Simulation summary

We ran r²SCAN on hafnium replacing zirconium in baddeleyite (zirconia) (charge 0, atom: Zr with 7 O at 2.05 to 2.28 Å, 3.9 Å from the defect) and found that its Bader charge of Zr (ground state) is 2.66 e and its change in the Bader charge of Zr (from the perfect crystal) is 0.00 e.
We ran r²SCAN on interstitial H in HfZrO4 (Pc) (polar orthorhombic phase, Hf and Zr in alternate (001) planes, charge -1, atom: Zr with 1 H at 1.95 Å and 7 O at 2.07 to 2.29 Å, 1.9 Å from the defect) and found that its Bader charge of Zr (ground state) is 2.59 e and its change in the Bader charge of Zr (from the perfect crystal) is -0.08 e.
When zirconium replacing silicon neighboring fluorine replacing oxygen in low quartz (silica) (charge +1, atom: Zr with 6 O at 1.90 to 2.83 Å, part of the defect) is calculated with r²SCAN, the Bader charge of Zr (ground state) is 2.63 e.
We ran r²SCAN on r²SCAN+rVV10 geometries on a Zr atom (in C11H24N3Zr, which has no bond to the surface; bonded to 3 N and 5 C) of reacted ZrCp(NMe2)3 (turned into C11H24N3Zr (with H from the slab, with no bond to the surface)) on H-covered Ru(0001) (θ = 1 ML, fcc sites) (adsorbed at an areal density of 0.99/nm²) (remark: other products may be lower; a charge-transfer final state, so the main line may lie higher) and found that its Bader charge of Zr (with the core hole, counting its charge) is 1.96 e and its adsorbate's gain of Bader electrons with the core hole (which overstates the charge transfer) is 0.91.